Computed values

MgCuIn2 (space group Cmcm, No. 63) / DFT-r2SCAN / rigidity modulus 27.5 GPa / E-modulus 72.6 GPa / Poisson coefficient 0.32 / mass density 6.56 g cm⁻³ / B 66.8 GPa / Ranganathan–Ostoja-Starzewski anisotropy index 0.93
RbLiZnBr4 (space group P2_1/m, No. 11) / r²SCAN+rVV10 / average Rb Bader charge 0.86 e / average Li Bader charge 0.90 e / average Zn Bader charge 1.01 e / average Br Bader charge -0.69 e
Sc2RhZn (space group Fm-3m, No. 225) / DFT-r2SCAN / number of 3d electrons per scandium atom in filled states 2.0 / occupied Sc 3d band centre relative to E_F -2.01 eV / number of 4d electrons per rhodium atom in filled states 8.4 / occupied Rh 4d band centre relative to E_F -2.69 eV / number of 3d electrons per zinc atom in filled states 9.9 / occupied Zn 3d band centre relative to E_F -7.43 eV
MgMnSc4S8 (space group R3m, No. 160) / r²SCAN shifted to the HSE06 gap / refractive index extrapolated to infinite wavelength 2.40 / ion-clamped dielectric constant 5.74 / refractive index n (λ = 589 nm) 2.56 / birefringence Δn at long wavelengths 0.047 / Δn at 589 nm 0.067 / photon energy at which the direct absorption coefficient reaches 1 μm⁻¹ 2.60 eV
TlPaWO6 (space group Imma, No. 74) / DFT-r2SCAN / average Tl Bader charge 0.85 e / average Pa Bader charge 3.02 e / average W Bader charge 3.21 e / average O Bader charge -1.18 e
Cs2Ce2O5 (space group C2/m) / DFT-HSE06 / calculated minimum direct band gap 3.82 eV / calculated band gap including spin-orbit coupling 3.69 eV / calculated minimum vertical band gap in the presence of SOC 3.69 eV
Ti4TaRh3 (space group P4/mmm) / DFT-r2SCAN / interband ε_2 averaged over 800–2500 nm 45
GeSbF5 (space group P1, No. 1) / r²SCAN+rVV10 / density of states effective mass for electrons 4.7 m_0 / conduction band effective density of states N_c at 300 K 2.6e+20 per cm³ / CB1–CB2 separation 0.19 eV / m_h* 5.5 m_0 / hole DOS mass m_dh 5.1 m_0 / N_v at 300 K 2.9e+20 per cm³
Ta6PtGa (space group Pm-3, No. 200) / DFT-r2SCAN / B_0 218 GPa
Fe4Co8GaSi3 (space group R-3m, No. 166) / DFT-r2SCAN / d ln μ/d ln V of the magnetic moment μ 0.27 / B 227 GPa
KPb2BiCl8 (space group P2/m, No. 10) / r²SCAN+rVV10 / V_zz(Bi) 4.94 ×10²¹ V/m² / electric field gradient asymmetry η at the bismuth nucleus 0.68 / absolute value of eQV_zz/h at the bismuth nucleus 50.4 MHz / maximum bismuth nuclear quadrupole resonance (NQR) frequency 8.08 MHz
Sr2NiZn2 (space group C2/m, No. 12) / DFT-r2SCAN / mean atoms-in-molecules (AIM) basin volume for Sr 22.0 Å3 / mean atoms-in-molecules (AIM) basin volume for Ni 25.1 Å3 / mean atoms-in-molecules (AIM) basin volume for Zn 29.8 Å3
RbNbO(P2O7) (space group P2_1/c, No. 14) / DFT-r2SCAN / V_zz(Rb) 3.77 ×10²¹ V/m² / electric field gradient asymmetry η at the rubidium nucleus 0.18 / absolute value of eQV_zz/h at the rubidium nucleus 12.2 MHz / maximum rubidium nuclear quadrupole resonance (NQR) frequency 6.12 MHz / V_zz(Nb) -6.21 ×10²¹ V/m² / electric field gradient asymmetry η at the niobium nucleus 0.18
Ba3Lu2O5F2 (space group I4/mmm) / DFT-r2SCAN / number of 5p electrons per barium atom in filled states 5.9 / barycentre of the filled part of the Ba 5p band referenced to the valence band edge E_v -11.57 eV / number of 5d electrons per lutetium atom in filled states 1.3 / barycentre of the filled part of the Lu 5d band referenced to the valence band edge E_v -2.44 eV / number of 4f electrons per lutetium atom in filled states 14 / barycentre of the filled part of the Lu 4f band referenced to the valence band edge E_v -1.43 eV
SrAuAl4Ge2 (space group R-3m, No. 166) / DFT-r2SCAN / formation energy -0.49 eV per atom
La2FePdO6 (space group C2/m, No. 12) / r²SCAN+U / energy above the hull (EAH) 51 meV atom⁻¹ / mass density 7.03 g cm⁻³
YNi6Ga4 (space group P-6m2, No. 187) / DFT-r2SCAN / formation energy -0.43 eV per atom
Rb2VPoSe2 (space group C2/m, No. 12) / r²SCAN+rVV10 / average volume per atom 35.8 A^3/atom
Sc3Rh2PdGa3 (space group P-62m, No. 189) / DFT-r2SCAN / mean atoms-in-molecules (AIM) basin volume for Sc 10.8 Å3 / mean atoms-in-molecules (AIM) basin volume for Rh 23.6 Å3 / mean atoms-in-molecules (AIM) basin volume for Pd 20.7 Å3 / mean atoms-in-molecules (AIM) basin volume for Ga 17.1 Å3
HoMn2Ge2 (space group I4/mmm, No. 139) / DFT-r2SCAN / V_zz(Mn) -0.20 ×10²¹ V/m² / electric field gradient asymmetry η at the manganese nucleus 0.27 / absolute value of eQV_zz/h at the manganese nucleus 1.57 MHz / maximum manganese nuclear quadrupole resonance (NQR) frequency 0.465 MHz / V_zz(Ge) 8.87 ×10²¹ V/m² / electric field gradient asymmetry η at the germanium nucleus 0.00
RbAm2SbS8 (space group Cm, No. 8) / r²SCAN+rVV10 (remark: One compound that might be among its lowest competing phases, Am6Sb6S17 (structure by analogy, space group P2_12_12_1, with 116 atoms in its primitive cell), went uncalculated, so the energy above the hull may be too low) / energy above the hull (EAH) 58 meV atom⁻¹
V6MnRu5 (space group Immm) / DFT-r2SCAN / magnetization M 0.31 μB per atom
VNi4Ir (space group C2/m, No. 12) / DFT-r2SCAN / average volume per atom 11.4 A^3/atom
CeZr2F11 (space group Ibam, No. 72) / DFT-HSE06 / calculated band gap 4.26 eV